Calculated properties

crystal  space group  case  theory  remark  result
bare Al(111)  -  Cl atom (in Cl2MoO; bonded to Mo, and to Al of the surface) of the adsorbed product of the step MoO2Cl2 → MoOCl2* + O*, coverage 0.91 per nm²  r2SCAN ΔSCF on r2SCAN+rVV10 geometries  its lab check passed, but had no case like this; the product may have lower forms  core-level Cl 2p3/2 binding energy (from the Fermi level, calibrated to one measured line) 198.85 eV
wurtzite ZnO:Al with 12.5% cation-site substitution and 6.25% of cation sites vacant for charge compensation  -  fully relaxed, single Zn39Al6O48 SQS  DFT-PBEsol  not checked against measurements  longitudinal sound speed along c at open circuit 6.18 km/s
LaAg2In  Fm-3m  r2SCAN structure  DFT-HSE06  the lattice has imaginary phonons at 295 K in one or more functionals  ballistic conductance per area (across the (001) plane) 0.366 ×10¹⁵ S/m²; ballistic conductance per area (across the (110) plane) 0.370 ×10¹⁵ S/m²; ballistic conductance per area (across the (111) plane) 0.383 ×10¹⁵ S/m²
Si–N bond cleavage in Si(NHSiH3)2(NH2)-NH2 (silicon nitride cluster model) via acid hydrolysis with aqueous H3O⁺  -  with 3 extra explicit water molecules and 1 M etchant, via an associative route  ωB97M-V/SMD//B3LYP-D4  this method missed its lab check; the vibrations don't confirm a saddle  electronic energy of the first transition state relative to the separated reactants (Si-O forms) -72.6 kJ/mol